DFT results

Q: What does HSE03 give for ordered SrCaSi0.5Ge0.5 (space group Imma) (remark: doubtful: it includes the strain energy of another functional's geometry)?
A: The ΔE_mix vs. P4/nmm SrCaGe and P4/nmm SrCaSi is 0.032 meV atom⁻¹.